First-principles data

When Cu$_{2}$FeO$_{4}$ (space group I4$_{1}$/amd, #141) is calculated with r²SCAN+U, the mean interband ε2 from 800 to 2500 nm is 2.2.

When SrCa$_{6}$Rh (space group C2/c, #15) is calculated with DFT (r2SCAN), the field gradient Vzz (Sr) is -0.64 ×10²¹ V/m², the field gradient's asymmetry (Sr) is 0.94, the quadrupole coupling size (Sr) is 4.75 MHz, the highest NQR line (Sr) is 0.732 MHz, the field gradient Vzz (Rh) is 0.94 ×10²¹ V/m² and the field gradient's asymmetry (Rh) is 0.82.

When Ti$_{8}$ZnBi$_{2}$ (space group C2/m, #12) is calculated with DFT (r2SCAN), the log moment slope with log volume is 2.24 and the hydrostatic bulk modulus is 97.1 GPa.

When yaroshevskite (Cu$_{9}$V$_{4}$O$_{18}$Cl$_{2}$) is calculated with r²SCAN+U, the nearest neighbours (V–O) is 1.65 Å, the nearest neighbours (Cu–O) is 1.88 Å and the nearest neighbours (Cu–Cl) is 2.54 Å.

When WRh5Ir4 (space group P1) is calculated with DFT (r2SCAN), the computed band gap is 0.00 eV.

We ran r²SCAN+U on Ca$_{3}$LaMn$_{4}$O$_{12}$ (space group Pm, #6) and found that its plasma frequency is 2.38 eV, its rms Fermi velocity is 4.61 ×10⁵ m/s, its resistivity times mean free path is 41.9 ×10⁻¹⁶ Ω m², its lowest plasma frequency is 2.28 eV, its highest plasma frequency is 2.54 eV and its resistivity times mean free path along best axis is 37.6 ×10⁻¹⁶ Ω m².

We ran DFT (r2SCAN) on TiZn$_{3}$ (space group Pmmn, #59) and found that its magnetic moment is 0.00 μB/atom.

When CsCdAuTe$_{2}$ (space group Cmme, #67) is calculated with r²SCAN+rVV10 shifted to the HSE06 gap, the refractive index at long wavelengths is 2.50, the electronic permittivity is 6.27, the refractive index at 589 nm is 2.73, the birefringence at long wavelengths is 0.125, the birefringence at 589 nm is 0.144 and the onset of direct absorption at 1 per μm is 2.89 eV.

We ran DFT (r2SCAN) on Ta$_{2}$NiGe (space group P-1, #2) and found that its quadrupole coupling size (Ge) is 45.0 MHz and its highest NQR line (Ge) is 7.45 MHz.

We ran r²SCAN+rVV10 on C$_{12}$H$_{14}$Cl$_{6}$N$_{2}$Pu (space group P-1, #2) and found that its mean Bader charge (N) is -1.36 e, its mean Bader charge (H) is 0.17 e, its mean Bader charge (Pu) is 2.26 e, its mean Bader charge (C) is 0.17 e and its mean Bader charge (Cl) is -0.66 e.

When ZrCo$_{2}$GaAl$_{4}$ (space group I4/mmm, #139) is calculated with DFT (r2SCAN), the electrons per atom (filled shells, Ga 4p) is 2.1, the band centre from the Fermi level (filled shells, Ga 4p) is -3.23 eV, the electrons per atom (filled shells, Al 3p) is 2.2 and the band centre from the Fermi level (filled shells, Al 3p) is -3.94 eV.

When Cu$_{2}$SeCl$_{2}$ (space group C2/c, #15) is calculated with DFT (r2SCAN), the resistivity times mean free path along worst axis is 64.1 ×10⁻¹⁶ Ω m².

When RhPdGe$_{2}$ (space group Pmc2$_{1}$, #26) is calculated with DFT (r2SCAN), the electrons per atom (filled shells, Ge 4p) is 2.6 and the band centre from the Fermi level (filled shells, Ge 4p) is -3.85 eV.

We ran DFT (r2SCAN) on ZnTi(SO$_{4}$)$_{3}$ (space group R3c, #161) and found that its hole mass (in the ab plane) is 46 m_e and its hole mass (along c) is 12 m_e.

We ran DFT (r2SCAN) on ScMn$_{3}$Rh$_{4}$ (space group Im-3m, #229) and found that its permittivity at 633 nm (ε1) is -3.7 and its permittivity at 633 nm (ε2) is 18.

When K3PbIn3Br8 (space group R-3m) is calculated with r²SCAN+rVV10, the field gradient Vzz (In) is 1.18 ×10²¹ V/m², the field gradient's asymmetry (In) is 0.56, the quadrupole coupling size (In) is 22.1 MHz and the highest NQR line (In) is 3.59 MHz.

When Mg$_{2}$Ir$_{5}$GaSi$_{2}$ (space group P4/mbm, #127) is calculated with DFT (r2SCAN), the formation energy is -0.60 eV/atom.

We ran DFT (r2SCAN) on Y3Zn9Si2 (space group Immm) (remark: metallic, and in good metals electrons carry most of the heat) and found that its bulk over shear modulus is 1.50, its longitudinal sound speed is 5.15 km/s, its transverse sound speed is 3.06 km/s, its mean sound speed is 3.39 km/s, its Debye temperature is 390 K and its minimum lattice thermal conductivity is 0.94 W/(m K).

We ran DFT (r2SCAN) on Hf3Zr3GaBi2 (space group P-62m) and found that its volume is 22.4 Å³/atom.

We ran r²SCAN+rVV10 on Tl$_{3}$Ce$_{3}$ZrSe$_{8}$ (space group R-3m, #166) and found that its magnetisation is 0.074 T.

We ran r²SCAN+rVV10 on CsMg4SbAs2 (space group P4/mmm) and found that its computed band gap is 1.30 eV.

When BaTiSi3O9 (space group P-6c2) is calculated with GW (G0W0@r²SCAN), the computed least direct gap is 6.19 eV, the quasiparticle weight at valence top is 0.77, the quasiparticle weight at conduction bottom is 0.74, the computed band gap with spin-orbit coupling is 6.16 eV and the computed least direct gap with spin-orbit coupling is 6.19 eV.

When K$_{2}$Al$_{2}$O$_{3}$F$_{2}$ (space group C2/m, #12) is calculated with DFT (r2SCAN), the electron density of states mass is 0.50 m_e, the effective density of conduction states at 300 K is 8.9e+18 per cm³, the distance to the next conduction band is 2.63 eV, the hole mass is 2.8 m_e, the hole density of states mass is 5.0 m_e and the effective density of valence states at 300 K is 2.8e+20 per cm³.

We ran DFT (r2SCAN) on CaPdAu2 (space group P4/mmm) and found that its wavelength (dip in reflectance) is 420 nm and its reflectance (dip in reflectance) is 43 %.